With r²SCAN, we obtain for trigonal TaTiN [P-3m1, No. 164] a resistivity ρ at 300 K of 24.0 micro-ohm cm.
Calculations on tetragonal Ta₄BN [I-4m2, No. 119] with PBEsol yield a B0 of 220 GPa.